Calculations on the gas-phase reaction Zn(acac)2(OMe2) → Zn(acac)2 + Me2O (acac: acetylacetonato) with PBE0-D3(BJ) (remark: a ligand is only loosely held) yield a Zn-O bond length to the leaving ligand in the reactant of 2.519 Å, a total Wiberg-Mayer bond order to the dissociating ligand of 0.05, a Bader charge of the leaving ligand in the reactant of 0.02 e and an unrelaxed electronic dissociation energy of 35 kJ mol⁻¹.